First-principles data

r²SCAN+rVV10 gives the restructured bare (0001) surface of β-Si₃N₄ following adsorption of 4.7 molecules of HF per square nanometer (in-plane supercell area: 1.50 nm2) (remark: a rebuilt layer, which a real surface needn't reach) a vacuum potential energy step change from the unmodified surface, relative to the deep-slab potential of -0.25 eV.
rev-vdW-DF2 gives an adlayer of iPr-amd on Al/Cu-terminated θ-CuAl2(101) (1.88 nm² cell, iPr-amd: N,N'-diisopropylacetamidinate) a work function at an adsorbate density of 0.5 nm⁻² of 3.85 eV, a mean Bader partial charge summed over each adsorbate, at 0.5 adsorbates per square nanometer of -0.95 e, a work function at an adsorbate density of 1.1 nm⁻² of 3.39 eV, a mean Bader partial charge summed over each adsorbate, at 1.1 adsorbates per square nanometer of -0.98 e, a work function at an adsorbate density of 1.6 nm⁻² of 2.98 eV and a mean Bader partial charge summed over each adsorbate, at 1.6 adsorbates per square nanometer of -1.00 e.
r²SCAN-D4/SMD//B3LYP-D4 gives the wet-etch scission of the Si-O bond in the silicon oxynitride cluster Si(NH₂)₂(OH)-OSiH₃ by 2 × HF (associative reaction path, 1 M etchant as a preformed complex, 3 added explicit waters) (remark: this method missed its lab check) an Int3 adduct free energy vs. free reactants (25 °C) of -84.7 kJ mol⁻¹, a free energy of the H-transfer transition state TS4 relative to the isolated reactants at 25 °C of -56.7 kJ mol⁻¹, a Gibbs free energy of the fourth intermediate (adduct) relative to the separated reactants at 25 °C of -66.6 kJ mol⁻¹, a ΔG of TS5 (Si–O cleavage) vs. separated reactants at 25 °C of -51.8 kJ mol⁻¹ and a relative Gibbs energy of the post-reaction complex (25 °C, separated reactants as zero) of -107.7 kJ mol⁻¹.
HSE06 gives Mo_Al in 2H-AlN (charge +1, spin 1, about C3v symmetry, nucleus: N with 3 Al at 1.91 Å and 1 Mo at 2.06 Å, 2.06 Å from the atom with the most spin) a ¹⁴N isotropic hyperfine coupling constant of -2.17 MHz, a ¹⁴N anisotropic hyperfine constant b (A∥ = a + 2b) of -1.18 MHz, a CQ(¹⁴N) of 0.79 MHz, a nuclear quadrupole coupling asymmetry η of 0.00, a spin density integrated over the atom's Voronoi cell of 0.081 electrons and an atomic s spin population ρs (PAW sphere) of -0.001 electrons.
RPBE on r²SCAN geometries gives Zn_N in TaN (#187) (element-rich limits at μi = μi(pure element) or where a vacancy formation energy reaches zero, other compounds neglected) (remark: not checked against measurements; may not be converged with the cell's size) a heat of solution of bulk zinc at the Ta-rich limit of 6.64 eV and a heat of solution of bulk zinc at the N-rich limit of 8.53 eV.
r²SCAN+rVV10 gives an isolated Sb adatom at the B-type step (triangular microfacet) on Rh(111) (remark: not checked against measurements; the slab's magnetism may be an artefact) an adsorption energy of the adatom attached to the step from the lower terrace, free-atom reference (negative = bound) of -5.546 eV.
r²SCAN gives layered hexagonal ZnO co-doped with 25 cat% Li and 25 cat% Al, held flat (no applied stress, one SQS realization with cell contents Zn₂₄Li₁₂Al₁₂O₄₈) (remark: not checked against measurements) an a-axis length of 3.388 Å and a c-axis length of 4.209 Å.
rev-vdW-DF2 gives the band of the bend of CH bonded to two C and Co (mixed with the C-C stretch of CH bonded to two C and Co; the highest in wavenumber of 6 such; 2 modes per cell) at the reacting site after the step CoCp(CO)2 → Co(C5H5)(CO)* + CO* on adsorbate-free Ir(111) (slab model with a cell area of 1.0 nm²) (remark: such values missed their lab check in r2SCAN+rVV10; the product may have lower forms) an intensity-weighted band centre (harmonic) of 1402 cm-1.
r²SCAN+rVV10 predicts that non-polar orthorhombic (Pbcn) HfO2 with N on 1.56% of the anion sites and F on 1.56% of the anion sites (Hf₃₂O₆₂NF supercell, zero stress) (remark: not checked against measurements) has a pseudocubic lattice parameter, shortest axis of 4.906 Å, an intermediate axis length of the pseudocubic unit cell of 5.208 Å and a largest pseudocubic lattice parameter of 5.713 Å.
r²SCAN-D4//ωB97X-D3(BJ) predicts that an intermediate of the gas-phase silylation Rh(Me-amd)(CO)2 + Si2H6 → Rh(SiH3)(CO)2 + SiH3N(C(CH3)(NCH3))(CH3) (singlet, whose only reacting bonds are the old Rh-N and the new Rh-Si; Me-amd: N,N'-dimethylacetamidinate) (remark: not checked against measurements) has an enthalpy at 298 K with respect to the infinitely separated reactants of -58.7 kJ mol⁻¹.
r²SCAN predicts that an O atom (bonded to 3 In and 1 Ga at 1.94 to 2.22 Å) in amorphous oxide of In and Ga in the atomic ratio 3:1 (defect-free, melt-quenched sample 5) (remark: such values missed their lab check; a learned potential made the glass) has a ¹⁷O QCC (C_Q) of -1.52 MHz and an asymmetry parameter of the nuclear quadrupole interaction of 0.15.
ωB97M-V//r²SCAN+rVV10 gives the reaction Hf* + 4 F* + 3 Htfac(g) → Hf vacancy + HfF(tfac)3(g) + 3 HF(g) (tfac = trifluoroacetylacetonate) at a top Hf atom (originally bonded to 6 F) on HfF4(100) (1.52 nm² cell) (remark: r2SCAN+rVV10 missed its lab check on which materials etch) an energy of the overall reaction per atom removed of 2.95 eV.